Simulation summary

At the rev-vdW-DF2 level, the reaction MoH2Cp2* + H* → MoH2(Cp)* + CpH* on Mo(110) precovered with 4.6 H per nm² (1.75 nm² cell) (remark: the barrier may be too low, as DFT didn't follow the whole path; DFT didn't follow the whole path) shows a molybdenum-carbon distance in the activated complex (bond being broken) of 3.04 angstrom, a C-H bond length in the transition state (forming bond) of 1.18 angstrom, an abs(ν_imag) at the TS, rigid slab of 92 cm^-1, a Q_ads^TS (Bader, net) of -1.35 e and a ZPVE correction to the forward barrier height of 0.07 eV.
According to rev-vdW-DF2, the reaction Mo(cyclo[CCHCHCHCH])* → Mo* + cyclo[CCHCHCHCH]* on Si-terminated tetragonal MoSi2(112) has a molybdenum-carbon distance in the activated complex (bond being broken) of 3.40 angstrom, an abs(ν_imag) at the TS, rigid slab of 55 cm^-1, a Q_ads^TS (Bader, net) of -0.95 e and a ZPVE correction to the forward barrier height of -0.08 eV.
At the rev-vdW-DF2 level, the reaction Mo(CO)* → Mo* + CO* on Mo/N-terminated β-Mo2N(001) (remark: an earlier saddle may be higher) shows a molybdenum-carbon distance in the activated complex (bond being broken) of 3.53 angstrom, an abs(ν_imag) at the TS, rigid slab of 60 cm^-1, a Q_ads^TS (Bader, net) of -0.67 e and a ZPVE correction to the forward barrier height of -0.02 eV.